{"compound": "V_O with 2 added H near the a-Al2O3/a-InGaZnO4 interface", "system": "1.6 Å into the amorphous InGaZnO4 from interface 2", "method": "HISS", "remark": "one site in one model; the glass itself may hold the carrier; the passivant doesn't stay bonded at the defect; a nearby site is lower; a lower state of another sort isn't counted; includes a wider rearrangement of the stack; an unsure charge correction; the same calculation in HSE06 missed its lab check", "E(+4/+2) − EV, with EV of amorphous InGaZnO4 [eV]": 3.00}
{"compound": "pristine Cu(111)", "system": "ordered monolayer of the carboxylic acid C11H5F17O2 (R-COOH → RCOO* + ½ H2, R = 1H,1H,2H,2H-perfluorodecyl), 3.64 molecules per nm², 2 per cell", "method": "optB88-vdW on rev-vdW-DF2 geometries", "remark": "this kind of calculation missed its lab check; such changes were mostly too negative; noisy by about 0.05 eV", "WF shift vs. uncoated substrate [eV]": 1.20}
{"compound": "low-density a-InGaZnO4 (ρ = 5.53 g/cm³)", "system": "In atom (bonded to 5 O; 3.73 Å from the defect) at interstitial H (charge -1; as H on metal; nearest metals Zn at 1.6 Å, Zn at 1.7 Å, Zn at 2.5 Å, Zn at 2.9 Å and Zn at 3.1 Å)", "method": "LAK on r2SCAN geometries", "remark": "such values missed their lab check, which had only other elements; a learned potential made the glass; usually not the lowest form at this charge; includes a lasting rearrangement of the glass", "¹¹⁵In nuclear quadrupole coupling constant (C_Q) [MHz]": 281}
{"compound": "bilayer of a-Al2O3 on top of a-In3GaZn2O8", "system": "O atom (bonded to 3 Al at 1.73 to 2.07 Å; 4.2 Å into the amorphous Al2O3 from the interface) in a stack", "method": "PBEsol ΔSCF on HSE06 geometries", "remark": "atoms' shifts narrowly missed their lab check; one small model of the interface; includes this model's interface dipole", "O 1s chemical shift from the average binding energy in the bulk-like region of the amorphous In3GaZn2O8 [eV]": 0.41, "O 1s BE shift due to initial-state effects, relative to the average BE inside the a-In3GaZn2O8 layer [eV]": -0.87, "final-state part of the O 1s CLS (vs. a-In3GaZn2O8 interior mean) [eV]": 1.28}
{"compound": "SiC", "space_group": "P63mc, no. 186", "system": "cleavage along the (01-12) plane, 4H polytype, a cut that shares one atomic plane's atoms between the two sides, with C outermost on both sides", "method": "r²SCAN", "remark": "this cut was chosen for its relaxed work, and a flat one may break fewer bonds; on a k-mesh that may miss the band edges", "calculated Eg with the two halves rigidly pulled apart by 0.15 Å [eV]": 2.51, "calculated Eg with the two halves rigidly pulled apart by 0.3 Å [eV]": 2.18, "calculated Eg with the two halves rigidly pulled apart by 0.45 Å [eV]": 1.60, "calculated Eg with the two halves rigidly pulled apart by 0.6 Å [eV]": 1.00, "calculated Eg with the two halves rigidly pulled apart by 0.68 Å [eV]": 0.69, "calculated Eg with the two halves rigidly pulled apart by 0.8 Å [eV]": 0.23}
{"compound": "ordered Hf0.5Zr0.5O2", "space_group": "Pc, no. 7", "system": "Co dopant on a Hf site, net spin 5 μB at charge 0 and 4 μB at charge -1", "method": "HISS", "remark": "the same atoms are lower as another defect; a real capture probably passes through an excited state; the carrier changes its orbital on the way; such barriers missed their lab check, and real ones can be far lower", "Marcus barrier for electron capture in charge state 0 [eV]": 2.38}
{"compound": "clean CoSi2(111) surface with Si–Co–Si trilayer termination", "system": "surface Si atom (bonded to H, 3 Co and 3 Si; 0.1 Å below the adsorbate-free surface's top heavy atom) beside reacted SiH3(NiPr2) (split into C6H16NSi (on Co and Si) and H (on Co and Si)), coverage 0.91 per nm²", "method": "RPBE ΔSCF on r2SCAN+rVV10 geometries", "remark": "its lab check passed, but had no case like this; other products may be lower", "EB(Si 2p3/2) (EF = 0, calibrated to one experimental line) [eV]": 99.19, "Si 2p3/2 binding energy shift relative to the substrate peak [eV]": -0.30}
{"compound": "L10 PdCd", "system": "r2SCAN structure", "method": "PBEsol", "mean Fermi velocity vF [×10⁵ m/s]": 11.7}